{"formula": "BeZnHg4TeSe5", "sg": "Cm", "xc": "SevenNet-0 (machine-learned potential)", "v_t (polycrystal) [km s⁻¹]": 1.404, "Debye temperature from elastic constants [K]": 155.3}
{"formula": "Ba3SrAg4P2As2", "sg": "Cm", "xc": "PET-OMat-S (machine-learned potential)", "v_t (polycrystal) [km s⁻¹]": 2.232, "Debye temperature from elastic constants [K]": 246.1}
{"formula": "monoclinic Ag₂InGaGeO₆", "sg": "C2", "xc": "MACE-MPA-0+D3(BJ) (machine-learned potential)", "v_t (polycrystal) [km s⁻¹]": 2.316, "Debye temperature from elastic constants [K]": 321.6}
{"formula": "MgNb2O6", "sg": "C2/m", "xc": "PBEsol", "v_t (polycrystal) [km s⁻¹]": 3.199, "Debye temperature from elastic constants [K]": 461.5}
{"formula": "FrRhF6", "sg": "R-3", "xc": "PBEsol", "v_t (polycrystal) [km s⁻¹]": 0.965, "Debye temperature from elastic constants [K]": 121.1}
{"formula": "tetragonal Sc-Au-Cu-Ag compound Sc₄Au₄CuAg₃", "sg": "I4mm", "xc": "PET-MAD-S 1.6 (machine-learned potential)", "v_t (polycrystal) [km s⁻¹]": 1.968, "Debye temperature from elastic constants [K]": 250.2}
{"formula": "rhombohedral indium gallium aluminum arsenide InGa₃Al₄As₈", "sg": "R3m", "xc": "PBEsol", "v_t (polycrystal) [km s⁻¹]": 2.899, "Debye temperature from elastic constants [K]": 335.5}
{"formula": "monoclinic CsRbOsO₂F₄", "sg": "Cm", "xc": "PBEsol", "v_t (polycrystal) [km s⁻¹]": 1.388, "Debye temperature from elastic constants [K]": 177.1}
{"formula": "Fe3MoAl2", "sg": "P3m1", "xc": "EAM (force field)", "v_t (polycrystal) [km s⁻¹]": 2.805, "Debye temperature from elastic constants [K]": 392.9}
{"formula": "orthorhombic Au₂GeS₃", "sg": "Cmc2₁", "xc": "PBEsol", "v_t (polycrystal) [km s⁻¹]": 1.057, "Debye temperature from elastic constants [K]": 121.5}
{"formula": "Cs2AcLaSeS3", "sg": "Pm", "xc": "PBEsol", "v_t (polycrystal) [km s⁻¹]": 1.994, "Debye temperature from elastic constants [K]": 204.9}
{"formula": "monoclinic Li₂ZnSiSe₂S₂", "sg": "C2", "xc": "PBEsol", "v_t (polycrystal) [km s⁻¹]": 2.391, "Debye temperature from elastic constants [K]": 290.3}
{"formula": "monoclinic Mg₂La₂Ag₂Si₃Ge", "sg": "C2", "xc": "SevenNet-0 (machine-learned potential)", "v_t (polycrystal) [km s⁻¹]": 2.287, "Debye temperature from elastic constants [K]": 277.9}
{"formula": "monoclinic ordered Ba₂Zn₀.₂₅Cd₀.₇₅", "sg": "C2/m", "xc": "PET-MAD-S 1.6 (machine-learned potential)", "v_t (polycrystal) [km s⁻¹]": 1.427, "Debye temperature from elastic constants [K]": 131.8}
{"formula": "orthorhombic chromium tungsten nitride CrWN₂", "sg": "Pmm2", "xc": "r²SCAN", "v_t (polycrystal) [km s⁻¹]": 3.809, "Debye temperature from elastic constants [K]": 604.0}
{"formula": "monoclinic Sn₄AsI₃Br₂", "sg": "C2/m", "xc": "PBEsol", "v_t (polycrystal) [km s⁻¹]": 1.441, "Debye temperature from elastic constants [K]": 146.0}